Calculated properties

* ScAl3N4 (Pm-3m), neutral Al vacancy, 32-atom cell, from the pure elements: r2SCAN+D3(BJ)-ATM formation enthalpy 7.57 eV
* GeSiO4 (P-421m), neutral O interstitial, 24-atom cell, from the pure elements: LDA (remark: doubtful: it includes the strain energy of another functional's geometry) formation enthalpy 3.45 eV